amorphous Ga-Zn oxide (Ga:Zn = 1:1), H atom (neighbours Ga at 1.63 Å (which has 5 O), Zn at 2.19 Å (4 O); nearest O at 2.50 and 2.51 Å) at interstitial H (charge -1; as H on metal; nearest metals Ga at 1.6 Å, Zn at 2.2 Å, Ga at 2.5 Å, Zn at 2.9 Å and Zn at 3.0 Å)
functional: HSE06 on r2SCAN geometries
remark: such values missed their lab check, which had only other elements; a learned potential made the glass; usually not the lowest form at this charge
²H quadrupole coupling C_Q (eQV_zz/h): 0.058 MHz
EFG tensor asymmetry: 0.15

amorphous multicomponent oxide with In, Ga and Zn cations in a mole ratio of 1:4:1, H atom (of a hydroxyl; nearest O at 0.968 and 2.37 Å; its O has Zn at 1.92 Å (which has 3 O), Zn at 2.06 Å (4 O), Ga at 2.22 Å (6 O)) at an O vacancy holding two H (charge +2; as one H on metal and a hydroxyl; the missing O was bonded to 1 In, 1 Ga and 2 Zn; nearest metals Zn at 1.9 Å, Zn at 2.0 Å, Ga at 2.2 Å, In at 2.4 Å and Ga at 3.5 Å)
functional: HSE06 on r2SCAN geometries
remark: such values missed their lab check, which had only other elements; a learned potential made the glass; the structure isn't a minimum in HSE06
²H quadrupole coupling C_Q (eQV_zz/h): 0.291 MHz
EFG tensor asymmetry: 0.03

amorphous gallium-zinc oxide (5:1 Ga:Zn), H atom (of a hydroxyl; nearest O at 1.027 and 1.48 Å; its O has Ga at 1.87 Å (which has 4 O), Zn at 2.01 Å (4 O), Zn at 2.19 Å (5 O)) at interstitial H (charge -1; as a hydroxyl; nearest metals Ga at 2.4 Å, Zn at 2.5 Å, Zn at 2.5 Å, Ga at 2.6 Å and Ga at 2.7 Å)
functional: LAK on r2SCAN geometries
remark: such values missed their lab check, which had only other elements; a learned potential made the glass; metals trap two of the electrons; includes a lasting rearrangement of the glass
²H quadrupole coupling C_Q (eQV_zz/h): 0.130 MHz
EFG tensor asymmetry: 0.06

amorphous In-Ga-Zn oxide (In:Ga:Zn = 3:1:1), H atom (of a hydroxyl; nearest O at 0.983 and 1.90 Å; its O has In at 2.13 Å (which has 5 O), In at 2.16 Å (5 O)) at interstitial H (charge -1; as a hydroxyl; nearest metals In at 2.4 Å, In at 2.7 Å, In at 2.7 Å, In at 3.0 Å and Ga at 3.2 Å)
functional: LAK on r2SCAN geometries
remark: such values missed their lab check, which had only other elements; a learned potential made the glass; the structure isn't a minimum in HSE06; it may ionize in a larger cell; metals trap two of the electrons, and in HSE06 such forms are almost never as stable as charge +1
²H quadrupole coupling C_Q (eQV_zz/h): 0.242 MHz
EFG tensor asymmetry: 0.06

amorphous In-Ga oxide (In:Ga = 1:1), H atom (of a hydroxyl; nearest O at 0.970 and 2.28 Å; its O has In at 2.16 Å (which has 6 O), In at 2.19 Å (6 O), In at 2.40 Å (4 O)) at interstitial H (charge -1; as a hydroxyl; nearest metals In at 2.5 Å, In at 2.5 Å, In at 2.6 Å, In at 2.8 Å and Ga at 3.0 Å)
functional: r²SCAN
remark: such values missed their lab check, which had only other elements; a learned potential made the glass; metals trap two of the electrons, and in HSE06 such forms are almost never as stable as charge +1; includes a lasting rearrangement of the glass
²H quadrupole coupling C_Q (eQV_zz/h): 0.290 MHz
EFG tensor asymmetry: 0.01

amorphous gallium-zinc oxide (2:1 Ga:Zn), H atom (of a hydroxyl; nearest O at 0.973 and 2.47 Å; its O has Ga at 1.93 Å (which has 4 O), Ga at 1.95 Å (4 O)) at an O vacancy with two H 3.4 and 5.8 Å away (charge +2; as one H on metal and a hydroxyl; the missing O was bonded to 2 Ga and 1 Zn; the metals nearest to the vacant site are Ga at 1.7 Å, Ga at 2.0 Å, Zn at 2.2 Å, Ga at 3.3 Å and Zn at 3.4 Å)
functional: HSE06 on r2SCAN geometries
remark: such values missed their lab check, which had only other elements; a learned potential made the glass; includes a lasting rearrangement of the glass
²H quadrupole coupling C_Q (eQV_zz/h): 0.281 MHz
EFG tensor asymmetry: 0.09

amorphous gallium-zinc oxide (1:5 Ga:Zn), H atom (of a hydroxyl; nearest O at 0.977 and 1.90 Å; its O has Zn at 2.01 Å (which has 4 O), Zn at 2.01 Å (4 O), Zn at 2.04 Å (4 O)) at interstitial H (charge +1; as a hydroxyl; nearest metals Zn at 2.4 Å, Zn at 2.5 Å, Zn at 2.6 Å, Zn at 2.6 Å and Ga at 2.8 Å)
functional: r²SCAN
remark: such values missed their lab check, which had only other elements; a learned potential made the glass
²H quadrupole coupling C_Q (eQV_zz/h): 0.255 MHz
EFG tensor asymmetry: 0.02

amorphous multicomponent oxide with In, Ga and Zn cations in a mole ratio of 3:2:1, H atom (of a hydroxyl; nearest O at 0.975 and 1.93 Å; its O has Ga at 1.97 Å (which has 5 O), In at 2.22 Å (6 O), In at 2.47 Å (6 O)) at interstitial H (charge +1; as a hydroxyl; nearest metals Ga at 2.4 Å, In at 2.6 Å, Ga at 2.7 Å, Ga at 2.7 Å and In at 3.2 Å)
functional: HSE06 on r2SCAN geometries
remark: such values missed their lab check, which had only other elements; a learned potential made the glass
²H quadrupole coupling C_Q (eQV_zz/h): 0.267 MHz
EFG tensor asymmetry: 0.09